Computed values

Ga7AsSb6 (#119) was studied in LDA (remark: doubtful: it includes the strain energy of another functional's geometry), where its formation energy equals -0.1 eV/atom.
Within HSE06, Fe7InCN (#129) (remark: doubtful: it includes the strain energy of another functional's geometry) is found to have a formation energy of 0.2 eV/atom.
ordered Ga0.875Al0.125P0.25Sb0.75 (#160) was studied in HSE06 (remark: doubtful: it includes the strain energy of another functional's geometry), where its formation energy equals -0.3 eV/atom.
TaTcIrIn (P42/mmc) was studied in r2SCAN, where its formation energy equals -0.3 eV/atom.
HfSbTe4 (#5) was studied in r2SCAN+D3(BJ), where its formation energy equals -0.5 eV/atom.
Within r2SCAN, Pt10NiPd (#10) is found to have a formation energy of 0.0 eV/atom.
Mg2PbSnTe4 (#10) was studied in PBEsol, where its formation energy equals -0.6 eV/atom.
Within MS-B86bl, Sn3SiC (#8) (remark: doubtful: it includes the strain energy of another functional's geometry) is found to have a formation energy of 0.5 eV/atom.
C10Cl8 (#14) was studied in r2SCAN+D3(BJ)-ATM, where its formation energy equals -0.1 eV/atom.
VWAl (#156) was studied in HSE06 (remark: doubtful: it includes the strain energy of another functional's geometry), where its formation energy equals -0.2 eV/atom.
MgIn2SnN4 (#121) was studied in r2SCAN+D3(BJ) (remark: doubtful: it includes the strain energy of another functional's geometry), where its formation energy equals -0.3 eV/atom.
Within r2SCAN, FeRh4AgGa2 (P4/mmm) (remark: doubtful: it includes the strain energy of another functional's geometry) is found to have a formation energy of -0.4 eV/atom.
Within r2SCAN, LaLi2Au3 (P4/mmm) (remark: doubtful: the cell isn't fully relaxed) is found to have a formation energy of -0.6 eV/atom.
Within vdW-DF-cx, SrTa2Sb2O11 (Cm) (remark: doubtful: it includes the strain energy of another functional's geometry) is found to have a formation energy of -2.2 eV/atom.
MnZnF4 (#30) was studied in HSE06 (remark: not the ground state), where its formation energy equals -2.7 eV/atom.
TaCo (#62) was studied in r2SCAN+rVV10, where its formation energy equals -0.1 eV/atom.
Cs2Na2HfS4 (#21) was studied in r2SCAN, where its formation energy equals -1.6 eV/atom.
Within HSE06, Ge2TiTe4 (C2/m) (remark: doubtful: it includes the strain energy of another functional's geometry) is found to have a formation energy of -0.3 eV/atom.
La6Co2Ni (#162) was studied in r2SCAN, where its formation energy equals 0.0 eV/atom.
In3Ga2AlP6 (Pm) was studied in r2SCAN, where its formation energy equals -0.5 eV/atom.
SrMgZn2In2 (#164) was studied in WC, where its formation energy equals -0.3 eV/atom.
Within mBEEF, RhSn (#12) (remark: doubtful: it includes the strain energy of another functional's geometry) is found to have a formation energy of -0.5 eV/atom.
Fe2Co (#63) was studied in PBEsol, where its formation energy equals 0.0 eV/atom.
Within PBEsol, ordered Ge0.8Sn0.2O (#79) is found to have a formation energy of -1.0 eV/atom.
Within MACE-MPA-0 (machine-learned potential), CuPbOS (P4/nmm) (remark: doubtful: it includes the strain energy of another functional's geometry) is found to have a formation energy of -0.4 eV/atom.
Within MACE-MPA-0 (machine-learned potential), ZrVFe2Ir2Ga2 (#115) is found to have a formation energy of -0.4 eV/atom.
CrTeBr (#12) was studied in r2SCAN (remark: doubtful: it includes the strain energy of another functional's geometry), where its formation energy equals -0.8 eV/atom.
Within PET-OMat-S (machine-learned potential), FeNi2Te4 (#12) is found to have a formation energy of -0.1 eV/atom.
La2PdNiPb2 (P-6m2) was studied in TM, where its formation energy equals -0.5 eV/atom.
Within rev-vdW-DF2, CaSn2Cu3O6 (#99) is found to have a formation energy of -1.2 eV/atom.
Within HSE06, Au3Ag4Pd2In3 (#156) is found to have a formation energy of -0.1 eV/atom.
ordered Ta0.2Nb0.8Mo (#123) was studied in r2SCAN+rVV10 (remark: doubtful: it includes the strain energy of another functional's geometry), where its formation energy equals -0.1 eV/atom.